Crystal	Space group	Method	Result
Mn3CoRh2As3	Amm2	r²SCAN	elastic constant (C44) 51.6 GPa; elastic constant (C55) 55.7 GPa; elastic constant (C66) 44.8 GPa
K<sub>3</sub>BiP<sub>2</sub>S<sub>8</sub>	P2<sub>1</sub>2<sub>1</sub>2<sub>1</sub>	r2SCAN+rVV10	elastic constant (C11) 39.9 GPa; elastic constant (C12) 8.5 GPa; elastic constant (C13) 8.2 GPa; elastic constant (C22) 35.9 GPa; elastic constant (C23) 13.6 GPa; elastic constant (C33) 39.4 GPa